r²SCAN gives Sc4Ni3Pt2 (space group #12) a R at λ = 450 nm of 48 %, a R at λ = 550 nm of 46 %, a R at λ = 633 nm of 48 % and a R at λ = 650 nm of 49 %.

r²SCAN predicts that Ba3ZnIn2 (space group #65) has a R at λ = 450 nm of 63 %, a R at λ = 550 nm of 64 %, a R at λ = 633 nm of 63 % and a R at λ = 650 nm of 62 %.

r2SCAN+rVV10 gives SrMgN (space group #63) a R at λ = 450 nm of 16 %, a R at λ = 550 nm of 14 %, a R at λ = 633 nm of 3 % and a R at λ = 650 nm of 4 %.

r²SCAN gives Sc5Mg4Pt4 (space group #87) a R at λ = 450 nm of 47 %, a R at λ = 550 nm of 54 %, a R at λ = 633 nm of 56 % and a R at λ = 650 nm of 57 %.

r²SCAN predicts that LaCo2As2 (space group #129) has a R at λ = 450 nm of 39 %, a R at λ = 550 nm of 42 %, a R at λ = 633 nm of 45 % and a R at λ = 650 nm of 45 %.

r²SCAN predicts that HfTi3Sb2 (space group I4mm) has a R at λ = 450 nm of 39 %, a R at λ = 550 nm of 45 %, a R at λ = 633 nm of 50 % and a R at λ = 650 nm of 51 %.

r²SCAN predicts that Ag6CrSiO8 (space group #141) has a R at λ = 450 nm of 27 %, a R at λ = 550 nm of 24 %, a R at λ = 633 nm of 25 % and a R at λ = 650 nm of 25 %.

r2SCAN+rVV10 predicts that La3YAs4 (space group #65) has a R at λ = 450 nm of 34 %, a R at λ = 550 nm of 32 %, a R at λ = 633 nm of 35 % and a R at λ = 650 nm of 35 %.

r²SCAN gives Ca8Pt2Sn (space group #12) a R at λ = 450 nm of 44 %, a R at λ = 550 nm of 53 %, a R at λ = 633 nm of 54 % and a R at λ = 650 nm of 54 %.

r²SCAN predicts that La2Ni4InAs3 (space group #115) has a R at λ = 450 nm of 42 %, a R at λ = 550 nm of 45 %, a R at λ = 633 nm of 48 % and a R at λ = 650 nm of 47 %.

r²SCAN gives DyOsB4 (space group #55) a R at λ = 450 nm of 42 %, a R at λ = 550 nm of 39 %, a R at λ = 633 nm of 39 % and a R at λ = 650 nm of 38 %.

r²SCAN gives Y4PdIn12 (space group #229) a R at λ = 450 nm of 66 %, a R at λ = 550 nm of 69 %, a R at λ = 633 nm of 68 % and a R at λ = 650 nm of 67 %.